{"formula": "tetragonal ordered Ga0.2Al0.8P", "sg": "I-4", "xc": "PBEsol", "mean atomic volume [Å³/atom]": 20.4}